First-principles data

| crystal | space group | theory | wavelength (dip in reflectance) [nm] | reflectance (dip in reflectance) [%] |
|---|---|---|---|---|
| HfTi4Rh5 | P4/mmm | r2SCAN meta-GGA | 520 | 42 |
| tetragonal strontium lanthanum bismuth oxide Sr2La4Bi3O2 | #139 | r2SCAN+rVV10 | 690 | 23 |
| tetragonal Ge1 La1 P1 Pd2 | #107 | r2SCAN meta-GGA | 690 | 42 |
| tetragonal Sc5NiPt4 intermetallic | #123 | r2SCAN meta-GGA | 430 | 23 |